At the r²SCAN level, RuLaPN (P4/nmm) shows a reflectance (450 nm) of 33 %, a reflectance (550 nm) of 34 %, a reflectance (633 nm) of 33 % and a reflectance (650 nm) of 33 %.
According to r²SCAN, Mg3Ir2PtIn3 (P-62m) has a unscreened plasma energy of free electrons of 4.59 eV, a least unscreened plasma energy over polarisations of 3.90 eV, a lowest plasmon of 12.90 eV, a plasmonic quality −ε1/ε2 at 633 nm of 0.32, a sunlight absorbed by an opaque piece of 39 % and a daylight through a 10 nm film of 36 %.
According to r2SCAN+rVV10, SrBiS2F (P4/nmm) has a mean Bader charge (Sr) of 1.64 e, a mean Bader charge (Bi) of 1.33 e, a mean Bader charge (S) of -1.06 e and a mean Bader charge (F) of -0.85 e.
According to r²SCAN, Nb₅MgO₈ (P4/m) has a permittivity at 633 nm (ε1) of 11 and a permittivity at 633 nm (ε2) of 9.6.
According to r²SCAN, Pd₅Sc₄Y (P4/mmm) (remark: metallic, and in good metals electrons carry most of the heat) has an electronic thermal conductivity by Wiedemann Franz at 300 K of 53 W/(m K), a bulk over shear modulus of 2.85, a longitudinal sound speed of 4.87 km/s, a transverse sound speed of 2.38 km/s, a mean sound speed of 2.67 km/s, a Debye temperature of 301 K and a minimum lattice thermal conductivity of 0.76 W/(m K).
At the r²SCAN level, Sr3Mg9Ag2 (Immm) shows a volume of 28 Å³ per atom.
At the r2SCAN+rVV10 level, La4RhIrSe2 (P2/m) shows a permittivity at 633 nm (ε1) of 10 and a permittivity at 633 nm (ε2) of 7.6.
According to r²SCAN, ZnSr₂SbO₆ (P2₁/c) has a resistivity times mean free path along worst axis of 28.8 ×10⁻¹⁶ Ω m² and a spin polarisation of current of -99 %.